According to WC, orthorhombic Cs4Mg2Cd2As3P (Fmm2, orthorhombic) (remark: doubtful: it includes the strain energy of another functional's geometry) has a heat of formation of -0.68 eV per atom.
According to SG4, tetragonal Pb2CGe (P-4m2, tetragonal) has a heat of formation of 1.03 eV per atom.
According to HSE06 hybrid DFT, La3Y2LuSe3S3 (Cm) has a heat of formation of -2.17 eV per atom.
According to vdW-DF3-opt2, orthorhombic BaYZn4 (Immm, orthorhombic) has a heat of formation of -0.27 eV per atom.
According to LAK, tetragonal LiCa2NSe (P4/mmm, tetragonal) has a heat of formation of -1.31 eV per atom.
According to MACE-MPA-0 (machine-learned potential), orthorhombic Zr4AsP (Imma, orthorhombic) has a heat of formation of -0.93 eV per atom.
According to RPA@r²SCAN, rhombohedral Sc2BiSe (R-3m, rhombohedral) (remark: doubtful: it includes the strain energy of another functional's geometry) has a heat of formation of -1.24 eV per atom.
At the DFT-LDA level, HfPt3S8 (P-3m1) (remark: doubtful: it includes the strain energy of another functional's geometry) shows a heat of formation of -0.82 eV per atom.
At the vdW-DF-cx level, tetragonal BaAu2Ga2 (I4/mmm, tetragonal) shows a heat of formation of -0.58 eV per atom.
According to DFT-LDA, tetragonal Ag2CuVTe4 (P-42m, tetragonal) has a heat of formation of -0.14 eV per atom.
According to MS2, tetragonal YIrGa5 (P4/mmm, tetragonal) has a heat of formation of -0.60 eV per atom.
At the HSE06 hybrid DFT level, tetragonal LaRu2As2 (I4/mmm, tetragonal) shows a heat of formation of -0.99 eV per atom.